Simulation summary

GaAl7N8 in Cm, Mn on Al's site, an ordered alloy, on the 4b site with 4 N neighbours at a mean 1.89 Å, with the pure elements as reservoirs | r2SCAN with HSE06 band edges (remark: not checked against measurements) | defect formation energy at mid-gap 3.21 eV | favored charge state for the Fermi level at the gap center 0.00 e
ordered In₀.₂₅Al₀.₇₅As in P4̄3m, no. 215, W_Al center, atomically ordered alloy, each species in equilibrium with its pure elemental phase | r2SCAN with HSE06 band edges (remark: not checked against measurements) | defect formation energy at mid-gap 3.87 eV | favored charge state for the Fermi level at the gap center 1 e
cubic SrTiO₃, Cd_Ti center, chemical potentials referenced to the elemental phases | rev-vdW-DF2 with HSE06 band edges (remark: not checked against measurements) | defect formation energy at mid-gap 8.56 eV | favored charge state for the Fermi level at the gap center -2 e
rhombohedral LaAlO₃, Ga_La center, chemical potentials referenced to the elemental phases | HSE06 (remark: a hybrid suits this metal reservoir poorly; not checked against measurements) | defect formation energy at mid-gap 6.78 eV | favored charge state for the Fermi level at the gap center 0.00 e | formation energy at the VBM for charge state +2 5.79 eV | formation energy at the VBM for charge state 0 6.78 eV | formation energy at the VBM for charge state -2 13.50 eV
yttrium aluminum nitride (YAl₃N₄) in Cm, no. 8, Re_Al center, ordered compound, not a random alloy, Wyckoff site 2a, 4 × N at d_avg = 1.96 Å, Δμ_i = 0 for every element i (relative to the pure element) | HSE06 (remark: a hybrid suits this metal reservoir poorly; not checked against measurements) | defect formation energy at mid-gap 4.47 eV | favored charge state for the Fermi level at the gap center 2 e | formation energy at the VBM for charge state +4 -1.11 eV | formation energy at the VBM for charge state +3 -0.39 eV | formation energy at the VBM for charge state +2 0.74 eV | formation energy at the VBM for charge state +1 2.96 eV
zinc tin oxide (Zn₂SnO₄) in P4₁22, no. 91, Ti_Zn center, site 4a, first shell 6 × O at 2.13 Å on average, μ_i = μ_i(elemental) | rev-vdW-DF2 with HSE06 band edges (remark: not checked against measurements) | defect formation energy at mid-gap -5.58 eV | favored charge state for the Fermi level at the gap center 2 e
ordered Mg₀.₁₂₅Zn₀.₈₇₅Se in F4̄3m, no. 216, Si_Mg center, atomically ordered alloy, each species in equilibrium with its pure elemental phase | HSE06 (remark: not checked against measurements) | defect formation energy at mid-gap 2.88 eV | favored charge state for the Fermi level at the gap center 2 e | formation energy at the VBM for charge state +2 0.38 eV | formation energy at the VBM for charge state 0 4.15 eV
rhombohedral Sb₂Te₃, K_Sb center, chemical potentials referenced to the elemental phases | HSE06 (remark: an unsure finite-size correction; not checked against measurements) | defect formation energy at mid-gap -1.48 eV | favored charge state for the Fermi level at the gap center -2 e | formation energy at the VBM for charge state -2 -1.01 eV
beta-Si₃N₄, Nb_Si center, chemical potentials referenced to the elemental phases | HSE06 (remark: a hybrid suits this metal reservoir poorly; not checked against measurements) | defect formation energy at mid-gap 2.69 eV | favored charge state for the Fermi level at the gap center 0.00 e | formation energy at the VBM for charge state +1 0.14 eV | formation energy at the VBM for charge state 0 2.69 eV | formation energy at the VBM for charge state -1 6.60 eV | formation energy at the VBM for charge state -2 11.74 eV
YAG (Y₃Al₅O₁₂) in Ia3̄d, no. 230, Ag_Al center, site 16a, first shell 6 × O at 1.92 Å on average, μ_i = μ_i(elemental) | HSE06 (remark: not checked against measurements) | defect formation energy at mid-gap 9.37 eV | favored charge state for the Fermi level at the gap center -1 e | formation energy at the VBM for charge state +2 7.83 eV | formation energy at the VBM for charge state +1 8.59 eV | formation energy at the VBM for charge state 0 9.93 eV | formation energy at the VBM for charge state -1 12.51 eV
MgZnO2 in Pmc21, Ru on Mg's site, an ordered alloy, with the pure elements as reservoirs | HSE06 (remark: a hybrid suits this metal reservoir poorly; not checked against measurements) | defect formation energy at mid-gap 5.43 eV | favored charge state for the Fermi level at the gap center 1 e | formation energy at the VBM for charge state +3 1.44 eV | formation energy at the VBM for charge state +2 1.73 eV | formation energy at the VBM for charge state +1 3.50 eV | formation energy at the VBM for charge state 0 6.24 eV
ferroelectric LiTaO3 in R3c, Co on Ta's site, with the pure elements as reservoirs | HSE06 (remark: a hybrid suits this metal reservoir poorly; not checked against measurements) | defect formation energy at mid-gap 7.72 eV | favored charge state for the Fermi level at the gap center -2 e | formation energy at the VBM for charge state +4 5.13 eV | formation energy at the VBM for charge state +3 6.13 eV | formation energy at the VBM for charge state -1 11.72 eV | formation energy at the VBM for charge state -3 15.98 eV
HfZrO4 in P-1, Be on Hf's site, an ordered alloy, with the pure elements as reservoirs | rev-vdW-DF2 with HSE06 band edges (remark: not checked against measurements) | defect formation energy at mid-gap 5.44 eV | favored charge state for the Fermi level at the gap center -2 e
rhombohedral BaTiO3 in R3m, interstitial N, in the growth that favours it most, with chemical potentials relative to the elements of -1.03 eV for N | r2SCAN with HSE06 band edges (remark: a lower state may be missing; not checked against measurements) | defect formation energy at mid-gap 5.64 eV
cubic AlSb, Br_Sb center, chemical potentials referenced to the elemental phases | HSE06 (remark: not checked against measurements) | defect formation energy at mid-gap 1.57 eV | favored charge state for the Fermi level at the gap center 2 e | formation energy at the VBM for charge state +2 -0.19 eV | formation energy at the VBM for charge state 0 1.64 eV
ordered AlSb₀.₅As₀.₅ in P4̄m2, no. 115, vanadium dopant on an Al site, atomically ordered alloy, each species in equilibrium with its pure elemental phase | r2SCAN+rVV10 with HSE06 band edges (remark: not checked against measurements) | defect formation energy at mid-gap 1.16 eV | favored charge state for the Fermi level at the gap center 0.00 e
ordered In₀.₂₅Al₀.₇₅P in P4̄3m, no. 215, Wᵢ center, atomically ordered alloy, each species in equilibrium with its pure elemental phase | r2SCAN with HSE06 band edges (remark: a lower state may be missing; not checked against measurements) | defect formation energy at mid-gap 4.36 eV | favored charge state for the Fermi level at the gap center 1 e
cubic Dy₂O₃, Kᵢ center, chemical potentials referenced to the elemental phases | rev-vdW-DF2 with HSE06 band edges (remark: a lower state may be missing; the guest's 4f shell is frozen; not checked against measurements) | defect formation energy at mid-gap 2.09 eV | favored charge state for the Fermi level at the gap center 1 e
tungsten oxide (WO₃) in P2₁/c, no. 14, Mn_W center, chemical potentials referenced to the elemental phases | rev-vdW-DF2 with HSE06 band edges (remark: not checked against measurements) | defect formation energy at mid-gap 5.08 eV | favored charge state for the Fermi level at the gap center -1 e
Aurivillius-phase SrBi₂Ta₂O₉ in Cmc2₁, no. 36, Mn_Sr center, chemical potentials referenced to the elemental phases | rev-vdW-DF2 with HSE06 band edges (remark: not checked against measurements) | defect formation energy at mid-gap 4.69 eV | favored charge state for the Fermi level at the gap center 1 e
ordered Ga₀.₂₅Al₀.₇₅P in P4̄3m, no. 215, Auᵢ center, atomically ordered alloy, each species in equilibrium with its pure elemental phase | rev-vdW-DF2 with HSE06 band edges (remark: a lower state may be missing; not checked against measurements) | defect formation energy at mid-gap 2.46 eV | favored charge state for the Fermi level at the gap center 1 e
cubic CdTe, Ca_Cd center, chemical potentials referenced to the elemental phases | rev-vdW-DF2 with HSE06 band edges (remark: not checked against measurements) | defect formation energy at mid-gap -1.70 eV | favored charge state for the Fermi level at the gap center 0.00 e
rutile SnO₂ in P4₂/mnm, no. 136, Si_O center, chemical potentials referenced to the elemental phases | r2SCAN with HSE06 band edges (remark: an unsure finite-size correction; not checked against measurements) | defect formation energy at mid-gap 0.10 eV
rutile GeO2 in P42/mnm, interstitial Mo, with the pure elements as reservoirs | rev-vdW-DF2 with HSE06 band edges (remark: a lower state may be missing; an unsure finite-size correction; not checked against measurements) | defect formation energy at mid-gap 3.55 eV | favored charge state for the Fermi level at the gap center 3 e
In3AlAs4 in P-43m, interstitial Fe, an ordered alloy, with the pure elements as reservoirs | HSE06 (remark: a lower state may be missing; a hybrid suits this metal reservoir poorly; not checked against measurements) | defect formation energy at mid-gap 1.10 eV | favored charge state for the Fermi level at the gap center 2 e | formation energy at the VBM for charge state +2 0.06 eV | formation energy at the VBM for charge state +1 0.82 eV
ordered ZnSe₀.₂₅S₀.₇₅ in P4̄3m, no. 215, F_Se center, atomically ordered alloy, each species in equilibrium with its pure elemental phase | rev-vdW-DF2 with HSE06 band edges (remark: not checked against measurements) | defect formation energy at mid-gap -1.25 eV | favored charge state for the Fermi level at the gap center 1 e
1T-HfS₂ in P3̄m1, no. 164, Ir_Hf center, chemical potentials referenced to the elemental phases | r2SCAN+rVV10 with HSE06 band edges (remark: not checked against measurements) | defect formation energy at mid-gap 4.86 eV | favored charge state for the Fermi level at the gap center -1 e
wurtzite InN in P6₃mc, no. 186, Sc_In center, chemical potentials referenced to the elemental phases | r2SCAN with HSE06 band edges (remark: an unsure finite-size correction; not checked against measurements) | defect formation energy at mid-gap -3.50 eV | favored charge state for the Fermi level at the gap center 0.00 e
hafnon (HfSiO₄), vanadium dopant on a Si site, chemical potentials referenced to the elemental phases | HSE06 (remark: a hybrid suits this metal reservoir poorly; not checked against measurements) | defect formation energy at mid-gap 1.82 eV | favored charge state for the Fermi level at the gap center 0.00 e | formation energy at the VBM for charge state +1 -1.40 eV | formation energy at the VBM for charge state 0 1.82 eV | formation energy at the VBM for charge state -1 6.07 eV | formation energy at the VBM for charge state -2 12.66 eV
ordered In₀.₅Al₀.₅P in P4̄m2, no. 115, B_P center, chemical potentials referenced to the elemental phases | r2SCAN with HSE06 band edges (remark: not checked against measurements) | defect formation energy at mid-gap 3.27 eV | favored charge state for the Fermi level at the gap center -2 e
rhombohedral Bi₂Se₃ in R3̄m, no. 166, Na_Bi center, chemical potentials referenced to the elemental phases | HSE06 (remark: not checked against measurements) | defect formation energy at mid-gap -0.58 eV | favored charge state for the Fermi level at the gap center -2 e | formation energy at the VBM for charge state +2 0.13 eV | formation energy at the VBM for charge state -2 0.25 eV
zinc-blende BP in F4̄3m, no. 216, Pd_B center, chemical potentials referenced to the elemental phases | r2SCAN with HSE06 band edges (remark: not checked against measurements) | defect formation energy at mid-gap 3.90 eV | favored charge state for the Fermi level at the gap center 0.00 e